DFT results

Within VASP (PBEsol with hybrid band edges), Cu₂O doped with nitrogen (10^20.7 atoms/cm³) and silver (10^17.4 atoms/cm³) and grown in 10^−0.5 bar of hydrogen at 1100 °C and anion share 0.6 (remark: hydrogen from H2 or its compound with the anion, whichever gives it the lower chemical potential) is found to have a supersaturation expressed as a chemical potential difference of 1.12 eV.
Within HSE (33% exact exchange) defect and phase energies in mass action, phosphorus-doped ZnTe containing 36 mol% MgTe, with a dopant concentration of 10^18.5 cm⁻³, after growth in 10^−1 bar of hydrogen at 830 °C and anion share 0.67 followed by annealing at 450 °C is found to have a supersaturation expressed as a chemical potential difference of 0.192 eV.
Within HSE (33% exact exchange) defect and phase energies in mass action, ZnTe, doped with 10^19.8 cm⁻³ P, grown at 1000 °C with anion share 0.3 is found to have a supersaturation expressed as a chemical potential difference of 0.123 eV.
InSe with Cd impurities at 10^17.8 cm⁻³, grown at 650 °C under conditions corresponding to 0.9 on a scale from anion-poor (0) to anion-rich (1) was studied in HSE06 defect energies in mass action, where its supersaturation expressed as a chemical potential difference equals 0.188 eV.
ZnSe with Li impurities at 10^18 cm⁻³, grown at 600 °C under conditions corresponding to 0.1 on a scale from anion-poor (0) to anion-rich (1) was studied in VASP (PBEsol with hybrid band edges), where its supersaturation expressed as a chemical potential difference equals -0.252 eV.
10^15.7 cm⁻³ Zn-doped CuInSe₂ from growth at 450 °C, Cu share 1 and anion share 1 was studied in our DFT code (r2SCAN), where its supersaturation expressed as a chemical potential difference equals -0.841 eV.
Within HSE (33% exact exchange) defect and phase energies in mass action, ZnTe, doped with 10^19.43 cm⁻³ As, grown at 1000 °C with anion share 0.3 and 10^0 bar of hydrogen, annealed at 700 °C is found to have a supersaturation expressed as a chemical potential difference of -0.129 eV.
GaP grown in a hydrogen ambient (10^−1 bar, 600 °C, anion share 0.57) with Be at a doping level of 10^15.3 cm⁻³ and given a post-growth anneal at 550 °C was studied in HSE (33% exact exchange) defect and phase energies in mass action, where its supersaturation expressed as a chemical potential difference equals -0.896 eV.
Within HSE (33% exact exchange) defect and phase energies in mass action, ZnTe with Li impurities at 10^15 cm⁻³, grown at 930 °C under conditions corresponding to 1 on a scale from anion-poor (0) to anion-rich (1) is found to have a supersaturation expressed as a chemical potential difference of -1.50 eV.
a crystal of CuAlO₂ with magnesium doping of 10^19.3 per cm³, thermally annealed at 410 °C following 410 °C growth at anion share 0.62 and copper share 1 under hydrogen at 10^−1 bar was studied in our DFT code (r2SCAN) (remark: hydrogen from H2 or its compound with the anion, whichever gives it the lower chemical potential), where its supersaturation expressed as a chemical potential difference equals -0.669 eV.
GaP with Mg impurities at 10^17.05 cm⁻³, grown at 850 °C under conditions corresponding to 0.55 on a scale from anion-poor (0) to anion-rich (1) was studied in HSE (33% exact exchange) defect and phase energies in mass action, where its supersaturation expressed as a chemical potential difference equals -0.370 eV.
GaAs, doped with 10^16.4 cm⁻³ C, grown at 600 °C with anion share 0.38 and 10^−1 bar of hydrogen, annealed at 400 °C was studied in HSE (33% exact exchange) defect and phase energies with PBEsol corrections in mass action, where its supersaturation expressed as a chemical potential difference equals 1.36 eV.